DFT results

[r2SCAN+DMFT at 600 K with a fixed double counting, paramagnetic] NiPd4 (space group P-3m1, No. 164), double counting: fixed, bands: r2scan, kelvin: 600: band gap of the paramagnetic state from DMFT = 0.0 eV, largest PM-state long-lived site magnetic moment along one axis calculated with DMFT = 0.66 μ_B, largest DMFT instantaneous on-site magnetic moment (z component) = 1.07 μ_B